DFT results

C11H17CoNO7S2 [C2/c, No. 15] by r²SCAN+rVV10 => formation energy relative to the convex hull 210 meV atom⁻¹, cohesive energy per atom 4.56 eV atom⁻¹, crystallographic density Dx 1.73 g/cm^3
La2Ir4GeP3 [P-4m2] by DFT-r2SCAN => electron occupation of the 4s subshell per germanium atom 1.3, EF-referenced center of mass of the occupied Ge 4s partial DOS -9.44 eV, electron occupation of the 4p subshell per germanium atom 2.7, EF-referenced center of mass of the occupied Ge 4p partial DOS -4.15 eV, electron occupation of the 3p subshell per phosphorus atom 3.4, EF-referenced center of mass of the occupied P 3p partial DOS -5.19 eV